DFT results

With r²SCAN+D3(BJ), we obtain for a two-dimensional (2D) nanosheet of InSiS3 in P-31m (layer count 1) a cleavage energy of 0.3 J/m². With PET-MAD-S 1.6 (machine-learned potential), we obtain for substitutional Ga on the Si site in CaPdAlSi2 in I-4m2 (1/18 substitution) an energy of substitution of -0.1 eV. Calculations on the neutral La vacancy in La2IrPt3Ga4 in P-4m2 (30-atom supercell, referenced to the pure elements) with r²SCAN+rVV10 yield a formation enthalpy of 4.7 eV. With hybrid DFT (HSE06), we obtain for the (11-20) surface of GaAl3P3As in P3m1 (3.9 Å film) an ionisation energy of 6.4 eV. With DFT (LDA), we obtain for TiWMoAl in F-43m a DOS within ~0.2 eV of E_F of 1.132 states/eV per atom and a Fermi velocity averaged over the Fermi surface of 2.469 10⁵ m/s. Calculations on AcZnAsO(101) in P4/nmm (t_film = 11.3 Å) with DFT (r2SCAN) yield an ionisation energy of 2.7 eV. With hybrid DFT (HSE06), we obtain for Ba substituting for Ti in Ti2InN in P63/mmc (1 in 16) a DOS within ~0.4 eV of E_F of 0.392 states/eV per atom. With hybrid DFT (HSE06), we obtain for In5P3S3 in Pmm2 a calculated VBM–CBM gap of 1.8 eV. With PBEsol+D3(BJ), we obtain for Cs3F2Cl(10-10) in P-3m1 (t_film = 15.2 Å) an electron affinity χ of 0.7 eV. Calculations on MnIr4 in I4/m with HISS (remark: not the ground state) yield a DOS within ~0.2 eV of E_F of 0.547 states/eV per atom, a spin polarisation near the Fermi level of 17.67 % and a largest local magnetic moment (spin contribution) of 4.235 μ_B. With DFT (r2SCAN), we obtain for substitutional Cl on the O site in CsCoC4O4 in I-4 (1/16 substitution) a lattice parameter c of 5.473 Å, a mean shortest interatomic distance from the doping site of 1.714 Å and a per-atom volume change ΔV/V_0 of 3.395 %. Calculations on Ca2AgGaSe4 in I-42m with DFT-PBEsol yield an average high-frequency dielectric constant of 5.923 and an orientationally averaged refractive index in the long-wavelength limit of 2.434. Calculations on substitutional Au on the Ni site (site 2 of 2) in Pt2Ni3Cu5 in P-6m2 (16.7% Au doping) with DFT (r2SCAN) (remark: doubtful) yield a spin polarisation near the Fermi level of -31.97 % and a total spin magnetic moment of the cell of 1.346 μ_B. With r²SCAN+D3(BJ), we obtain for a sheet of Ga4Se3S in Cm (1 layer) (remark: doubtful) an electron affinity χ of 3.6 eV. With DFT (r2SCAN), we obtain for a (110)-oriented film of Ti2TaIr (around 9 angstroms thick, outermost iridium swapped out for cobalt) a DOS within ~0.2 eV of E_F of 0.849 states/eV per atom. With r²SCAN+SOC, we obtain for the neutral Y vacancy (7-fold site) in Y4Ir4Ga in C2/m (simulation box of 27 atoms) a DOS within ~0.4 eV of E_F of 0.571 states/eV per atom.